First-principles data

bare Ge(100), with buckled dimers (p(2×2)), one impact of a neutral 50 eV Ar atom, incident along the normal, aimed at a point 0.1 Å from the highest Ge atom, on a line that passes 0.10 Å from Ge at the top and 1.87 Å from Ge 1.6 Å below the top, slab at 0 K, depths below the host's highest atom, negative above it by r2SCAN molecular dynamics (remark: one trajectory, not a mean) => kinetic energy of the projectile (at 33.7 fs) 4.19 eV, kinetic energy of the projectile (at 47.5 fs) 4.34 eV, kinetic energy of the projectile (at 62 fs) 4.35 eV
polar Pca2₁ HfO2 with cation-site Sc and anion-site H fractions of 3.12% and 1.56% respectively, zero external stress, single Hf31ScO63H SQS cell, concerted ferroelectric switching via tetragonal geometry by HSE06 on r2SCAN+rVV10 geometries => calculated band gap (at the transition state) 6.1 eV
monoclinic Ga2O3, C–vacancy defect pair (C_O–V_O), charge -1, spin 1/2, on the O site with 3 Ga at a mean 1.91 Å and the O site with 4 Ga at a mean 2.01 Å, about Cs symmetry, nucleus: O with 3 Ga at 1.83 to 1.95 Å, 3.53 Å from the atom with the most spin, mean of 2 alike by DFT-HSE06 (remark: this charge is never the stable one) => net p spin on the atom (in its PAW sphere) 0.006 electrons
reaction Si2H6* → 2 SiH3* on Si-terminated IrSi(011) (axes b < a < c) precovered with 4.4 PF3 per nm², A = 1.57 nm² by RPBE//rev-vdW-DF2 (remark: not checked against measurements; an adsorbed state may be short-lived) => reaction energy (each species adsorbed separately) 0.42 eV
rutile TiO2 (space group #136), Al–F defect pair (Al_Ti–F_O), charge -1, spin 1/2, about C1 symmetry, nucleus: Ti with 6 O at 1.88 to 2.06 Å, 2.89 Å from the atom with the most spin by r2SCAN on HSE06 geometries (remark: not checked against measurements) => quadrupole coupling eQVzz/h of ⁴⁷Ti 17.3 MHz
amorphous GeS2 network, one N2 molecule, bottleneck of one cell, d(center–nearest atom) = 2.39 Å in the unperturbed host, guest–host d_min = 2.88 Å for N···S by PBE0-D3(BJ) on r2SCAN+rVV10 geometries (remark: not checked against measurements; a learned potential made the glass; the top is approximate, as no saddle converged) => barrier to permeation (highest point of the easiest path through the glass, relative to the free gas) 0.61 eV, barrier to diffusion (highest point of the easiest path through the glass, relative to the lowest site) 0.79 eV
an O vacancy near the interface of SiO2 on Si0.5Ge0.5(001) strained to Si, 0.9 Å into the Si0.5Ge0.5 from interface 1, total charge 0, reaction: Si-Si + HF → Si-F + H-Si by r2SCAN + harmonic transition-state theory (remark: one path at one site in one model; the reactants have a lower arrangement; only H's modes are counted, with one too many at the saddle; no tunnelling; not checked against measurements) => kinetic isotope effect on the forward rate, hydrogen over deuterium (at 125 °C) 1.9, kinetic isotope effect on the forward rate, hydrogen over deuterium (at 400 °C) 1.4
gas-phase protolysis Rh(cod)Cp + HBr → Rh(cod)Br + CpH, cod: 1,5-cyclooctadiene by ωB97M-V//ωB97X-D3(BJ) (remark: this method missed its lab check on transition metals' reaction enthalpies) => reaction enthalpy at 298 K 63.0 kJ/mol, Gibbs energy of reaction at 100 °C and 1 bar 48.1 kJ/mol, Gibbs energy of reaction at 200 °C and 1 bar 44.2 kJ/mol, Gibbs energy of reaction at 300 °C and 1 bar 40.5 kJ/mol, Gibbs energy of reaction at 400 °C and 1 bar 37.0 kJ/mol
2H-MoTe2, Ba substitutional on Mo (Ba_Mo) by DFT-HSE06 (remark: this charge state isn't settled) => distance from the Ba atom to its nearest neighbour, Te (charge 0) 3.10 Å, displacement of the Ba atom from the lattice site (charge 0) 0.11 Å, distance from the Ba atom to its nearest neighbour, Te (charge -1) 3.08 Å, displacement of the Ba atom from the lattice site (charge -1) 0.10 Å, distance from the Ba atom to its nearest neighbour, Te (charge -2) 3.08 Å, displacement of the Ba atom from the lattice site (charge -2) 0.06 Å
C (space group Fd-3m), Y on C's site, charge 0, spin 1/2, about Cs symmetry by PBEsol on HSE06 geometries => net spin on all the C atoms 0.87 electrons, net spin on all the Y atoms 0.13 electrons
the aqueous oxidation of the Si-Ge bond of SiH2-Ge on an edge of a ten-atom cage cut from silicon and capped with H, as on a (100) face, with Si elsewhere (a cluster model of SiGe) by H2O2, 3 further explicit waters, etchant at 1 mol/L, multistep oxidation by ωB97M-V/C-PCM//B3LYP-D4 (remark: this method missed its lab check; ωB97M-V's barriers for Ge and SiGe are far above those from measured etch rates) => Gibbs energy barrier at 25 °C (largest rise from the reactants or any minimum reached first) 126.3 kJ/mol, log10 of the Eyring rate per bond in s⁻¹ (25 °C, 1 mol/L of etchant) -9.3
Si2H6 on silicon-terminated tetragonal MoSi2(112) with a pre-existing (CH3)3CN coverage of 2.4 per nm², A = 1.65 nm² by optB88-vdW//rev-vdW-DF2 (remark: the same calculation in rev-vdW-DF2 missed its lab check on clean surfaces) => adsorption energy (negative if bound) -0.46 eV